First-principles data

According to RPBE + transition-state theory with r2SCAN vibrations, LuSi in Cmcm (stoichiometric crystal) (remark: the same calculation in r2SCAN missed its lab check on diffusion in compounds; a lower path may exist) has a Arrhenius activation energy at 300 °C of the net-transport (not tracer) diffusivity of Lu (along c) of 3.96 eV, a log10 of the net-transport (not tracer) diffusivity of Lu in cm²/s at 100 °C (along c) of -54.1, a log10 of the net-transport (not tracer) diffusivity of Lu in cm²/s at 300 °C (along c) of -35.4 and a log10 of the net-transport (not tracer) diffusivity of Lu in cm²/s at 400 °C (along c) of -30.2.